Calculated properties

substitutional Ni on the Rh site at the Σ3 (112)[1-10] symmetric tilt grain boundary of CsCl-type RhAl, Γ = 1/0.87 atoms/nm² by RPBE (remark: not checked against measurements) -> segregation energy at the most stable site, relative to a substitutional site in bulk RhAl (negative = favorable segregation) -0.36 eV